amorphous Ga-Zn mixed oxide with a molar Ga-to-Zn ratio of 2:1, O atom (bonded to 2 Ga and 1 Zn; 2.77 Å from the defect) (the higher in shift of 2 such) at interstitial H (charge -1; as H on metal; nearest metals Ga at 1.6 Å, Ga at 2.7 Å, Zn at 3.0 Å, Zn at 3.0 Å and Ga at 3.1 Å) by DFT (r2SCAN) (remark: not checked against measurements; a learned potential made the glass; usually not the lowest form at this charge; without the cell's charged background, about 0.2 eV higher per unit of positive charge; with the core hole its sign may differ) → initial-state ΔBE(O 1s) vs. the O mean in the defect-free film -0.22 eV, initial-state O 1s core-level shift (CLS) from the same atom's binding energy in the pristine structure -0.18 eV
a-InGaZnO (In:Ga:Zn = 2:3:1), O atom (bonded to 3 In and 1 Zn; 2.93 Å from the defect) at an O vacancy (charge 0; the missing O was bonded to 1 In and 2 Ga; nearest metals In at 1.3 Å, Ga at 1.8 Å, Ga at 2.4 Å, In at 3.3 Å and Zn at 3.5 Å) by DFT (r2SCAN) (remark: not checked against measurements; a learned potential made the glass; with the core hole its sign may differ) → initial-state ΔBE(O 1s) vs. the O mean in the defect-free film -0.26 eV, initial-state O 1s core-level shift (CLS) from the same atom's binding energy in the pristine structure -0.09 eV
amorphous In-Zn mixed oxide with a molar In-to-Zn ratio of 1:2, O atom (bonded to 4 In; 3.52 Å from the defect) at interstitial H (charge +1; as a hydroxyl; nearest metals Zn at 2.3 Å, Zn at 2.4 Å, In at 2.5 Å, Zn at 2.5 Å and Zn at 2.6 Å) by DFT (r2SCAN) (remark: not checked against measurements; a learned potential made the glass; without the cell's charged background, about 0.2 eV higher per unit of positive charge; with the core hole its sign may differ) → initial-state ΔBE(O 1s) vs. the O mean in the defect-free film -0.04 eV, initial-state O 1s core-level shift (CLS) from the same atom's binding energy in the pristine structure 0.01 eV
amorphous In-Zn mixed oxide with a molar In-to-Zn ratio of 1:3, O atom (bonded to 2 In and 2 Zn; to 1 In and 3 Zn without the defect; 2.99 Å from the defect) at an O vacancy holding two H (charge +2; as one H on metal and a hydroxyl; the missing O was bonded to 4 Zn; nearest metals Zn at 1.9 Å, Zn at 1.9 Å, Zn at 2.1 Å, Zn at 3.2 Å and Zn at 3.4 Å) by DFT (r2SCAN) (remark: not checked against measurements; a learned potential made the glass; without the cell's charged background, about 0.2 eV higher per unit of positive charge; with the core hole its sign may differ) → initial-state ΔBE(O 1s) vs. the O mean in the defect-free film 0.13 eV, initial-state O 1s core-level shift (CLS) from the same atom's binding energy in the pristine structure -0.29 eV